Simulation summary

* Al_Si at the a-Ti0.33Si0.67/Si contact (plane 3, site 4, 4 Si neighbours, sample 2): HSE06 + SOC E_seg relative to the bulk -0.9 eV, electron SBH shift 0.550 eV
* P for Si in plane 5 (site 1, with 4 Si as neighbours) at a contact of amorphous Ti0.50Si0.50 on Si, sample 11: HSE06 + SOC E_seg relative to the bulk -0.29 eV, electron SBH shift -0.685 eV
* Ga_Si at the a-Ni0.50Si0.50/Si contact (plane 3, site 3, 4 Si neighbours, sample 4): r2SCAN (VASP, unrelaxed, k points: 8) E_seg relative to the bulk -0.24 eV, electron SBH shift 0.230 eV
* phosphorus interstitial at site 3 (3 Ti, 1 Ge and 3 Si neighbours) in an amorphous Ti0.50(Si,Ge)0.50 contact layer on Si0.5Ge0.5 (sample 10): HSE06 + SOC E_seg relative to the bulk -0.88 eV, electron SBH shift -0.07 eV
* Si-site Ga at the junction of amorphous Ti0.50Si0.50 with Si (sample no. 3, layer 1, site no. 4, local environment: 4 Ti, 4 Si): HSE06 + SOC E_seg relative to the bulk -1.41 eV, electron SBH shift 0.035 eV
* sample 7 of Si0.5Ge0.5 contacted by amorphous Ti0.50(Si,Ge)0.50 with the Si atom at site 1 of plane 3 (adjacent to 3 Ge and 1 Si) replaced by As: r2SCAN (VASP, relaxed, k points: 4) E_seg relative to the bulk -0.58 eV, electron SBH shift -0.820 eV, ΔV on dopant incorporation 2.32 Å^3
* wide sample 6 of the Si/amorphous Ti0.50Si0.50 junction with Si replaced by B at site 1 of the film (coordination shell of 3 Ti and 3 Si): HSE06 + SOC E_seg relative to the bulk 0.18 eV, electron SBH shift 0.014 eV
* In for Si in plane 3 (site 1, with 4 Si as neighbours) at a contact of amorphous Ti0.50Si0.50 on Si, sample 7: r2SCAN (VASP, unrelaxed, k points: 4, spin orbit: False) E_seg relative to the bulk -0.7 eV, electron SBH shift 0.423 eV
* Se_Si defect at film site 13 of Si/a-Ti0.50Si0.50 interface sample 8 (coordination environment: 6 Ti, 1 Si): HSE06 (VASP, unrelaxed, k points: 2) E_seg relative to the bulk -2.56 eV, electron SBH shift -0.052 eV
* Ga substituting for Ge in plane 3 at the interface of amorphous Ti0.33(Si,Ge)0.67 on Si0.5Ge0.5 (site 4, with 1 Ti, 1 Ge and 3 Si neighbors, sample 4): HSE06 (our DFT code, unrelaxed) E_seg relative to the bulk -0.75 eV, electron SBH shift 0.610 eV
* B substituting for Ge in the film of an amorphous Ti0.50(Si,Ge)0.50 contact on Si0.5Ge0.5 (site 1, 5 Ti and 1 Ge neighbors, sample 13): r2SCAN (VASP, relaxed) E_seg relative to the bulk -0.14 eV, electron SBH shift 0.128 eV, ΔV on dopant incorporation 0.877 Å^3
* Ge-site Al impurity in the amorphous overlayer of Ti0.33(Si,Ge)0.67/Si0.5Ge0.5 contact sample #3 (site #6, neighbors Ti ×3, Ge ×1, Si ×2): r2SCAN (our DFT code, unrelaxed, k points: 2) E_seg relative to the bulk -0.45 eV, electron SBH shift 0.033 eV
* sample 4 of Si0.5Ge0.5 contacted by amorphous Ti0.33(Si,Ge)0.67 with the Si atom at site 1 of plane 2 (adjacent to 1 Ge and 3 Si) replaced by In: r2SCAN (our DFT code, on VASP's structure) E_seg relative to the bulk -0.98 eV, electron SBH shift 0.226 eV
* Se substituting for Si at site 1, coordinated by 3 Ge and 1 Si, in an amorphous Ti0.50(Si,Ge)0.50 contact layer on Si0.5Ge0.5 (wide sample 6): r2SCAN (VASP, unrelaxed) E_seg relative to the bulk -1.76 eV, electron SBH shift -0.292 eV
* P_Si at the a-Co0.50Si0.50/Si contact (plane 4, site 2, 4 Si neighbours, sample 1): HSE06 + SOC E_seg relative to the bulk -0.76 eV, electron SBH shift -0.660 eV
* As_Si at the a-Pt0.50Si0.50/Si contact (plane 1, site 1, 4 Si neighbours, sample 1): HSE06 + SOC E_seg relative to the bulk -1.00 eV, electron SBH shift -0.350 eV
* As_Si at the a-Ti0.50Si0.50/Si contact (plane 5, site 1, 4 Si neighbours, sample 17): r2SCAN (our DFT code, on VASP's structure) E_seg relative to the bulk -0.33 eV, electron SBH shift -0.900 eV
* S_Si at the a-Ti0.50Si0.50/Si contact (plane 2, site 1, 4 Si neighbours, sample 14): r2SCAN (our DFT code, unrelaxed, k points: 2) E_seg relative to the bulk -1.37 eV, electron SBH shift -0.280 eV
* Sn_Ge at the a-Ti0.50Ge0.50/Ge contact (plane 3, site 1, 4 Ge neighbours, sample 2): HSE06 + SOC E_seg relative to the bulk 0.08 eV, electron SBH shift -0.018 eV
* Sn_Si at the a-Mo0.33Si0.67/Si contact (plane 5, site 1, 4 Si neighbours, sample 3): r2SCAN (VASP, relaxed, force limit: 0.01, spin orbit: False) E_seg relative to the bulk 0.07 eV, electron SBH shift -0.024 eV, ΔV on dopant incorporation 7.33 Å^3
* interstitial C in an amorphous Ti0.50(Si,Ge)0.50 contact film on Si0.5Ge0.5 (site 3, 1 Ti and 4 Ge neighbors, sample 16): HSE06 + SOC E_seg relative to the bulk 0.35 eV, electron SBH shift 0.08 eV
* sulfur impurity occupying germanium site 5 in plane 4, surrounded by 1 Ge and 3 Si, at an amorphous Ti0.50(Si,Ge)0.50 contact on Si0.5Ge0.5 (wide sample 3): HSE06 + SOC E_seg relative to the bulk -1.54 eV, electron SBH shift -0.424 eV
* sample 23 of the junction between amorphous Ti0.50Si0.50 and the underlying Si with one Sb atom in an interstice of the film (site 1, coordination shell of 4 Ti and 5 Si): r2SCAN (our DFT code, unrelaxed, k points: 2, spin orbit: False) E_seg relative to the bulk 0.18 eV, electron SBH shift -0.145 eV
* B_Si at the a-Co0.50Si0.50/Si contact (plane 3, site 1, 4 Si neighbours, sample 3): r2SCAN (VASP, relaxed, k points: 4) E_seg relative to the bulk -0.26 eV, electron SBH shift 0.490 eV, ΔV on dopant incorporation -9.42 Å^3
* Si-site B at the junction of amorphous Zr0.50Si0.50 with Si (sample no. 3, layer 1, site no. 2, local environment: 1 Zr, 3 Si): HSE06 + SOC E_seg relative to the bulk -0.53 eV, electron SBH shift 0.139 eV
* Si-site As at the junction of amorphous Co0.50Si0.50 with Si (sample no. 1, layer 2, site no. 2, local environment: 1 Co, 4 Si): HSE06 + SOC E_seg relative to the bulk -0.77 eV, electron SBH shift -0.210 eV
* Si-site Sn at the junction of amorphous Ti0.50Si0.50 with Si (sample no. 10, layer 1, site no. 2, local environment: 2 Ti, 2 Si): HSE06 (VASP, unrelaxed) E_seg relative to the bulk -0.97 eV, electron SBH shift 0.000 eV
* P_Si at the a-Ni0.50Si0.50/Si contact (plane 2, site 1, 4 Si neighbours, sample 3): HSE06 (our DFT code, unrelaxed, k points: 2) E_seg relative to the bulk -1.07 eV, electron SBH shift -0.744 eV
* As for Si in plane 2 (site 4, with 1 Ni, 2 Ge and 2 Si as neighbours) at a contact of amorphous Ni0.50(Si,Ge)0.50 on Si0.5Ge0.5, sample 4: r2SCAN (our DFT code, on VASP's structure) E_seg relative to the bulk -0.99 eV, electron SBH shift -0.173 eV
* sample 2 of Si0.5Ge0.5 contacted by amorphous Ti0.33(Si,Ge)0.67 with the Si atom at site 1 of plane 1 (adjacent to 2 Ge and 2 Si) replaced by Sb: HSE06 (VASP, unrelaxed) E_seg relative to the bulk -1.14 eV, electron SBH shift -0.355 eV